formula  space group  system  functional  remark  result
α-quartz germanium dioxide  P3121  substitutional chlorine impurity at the oxygen site (Cl(O))  r2SCAN  this charge state isn't settled  chlorine Bader net charge at a total defect charge of +1 -0.53 e; chlorine Bader net charge at a total defect charge of -1 -0.64 e
α-aluminum fluoride  -  chlorine interstitial (Cl(i))  r2SCAN  the guest may have taken a host atom's site  chlorine Bader net charge at a total defect charge of +3 1.39 e; chlorine Bader net charge at a total defect charge of -1 -0.80 e
Cl substituting for C in a Ti3AlC(001)/monoclinic HfO2(001)/Ti3AlC(001) stack  -  0.8 Å inside the electrode from interface 1, at a site bonded to 6 Ti, 7.5×10¹³ per cm²  LAK  one site in one model; the defect moves or rebonds away from this site; unstable Bader basins  Bader partial charge of Cl -1.20 e
adsorbed Cl atom (Cl_ad) on free-standing monolayer 1T-ZrSe2  -  -  HSE06  such sites, shapes and spins missed their lab check  net Bader charge of Cl in the -1 charge state -0.63 e
B20 ruthenium monosilicide  -  chlorine interstitial (Cl(i))  r2SCAN  -  chlorine Bader net charge at a total defect charge of +1 -0.89 e
corundum-type gallium oxide  -  substitutional chlorine impurity at the oxygen site (Cl(O))  r2SCAN  -  chlorine Bader net charge at a total defect charge of +1 -0.63 e
anatase (titanium dioxide)  -  substitutional chlorine impurity at the oxygen site (Cl(O))  r2SCAN  -  chlorine Bader net charge at a total defect charge of +1 -0.61 e
InAl7N8  Cm  chlorine interstitial (Cl(i)), an ordered alloy  r2SCAN  -  chlorine Bader net charge at a total defect charge of +1 -0.35 e; chlorine Bader net charge at a total defect charge of 0 -0.83 e; chlorine Bader net charge at a total defect charge of -1 -1.00 e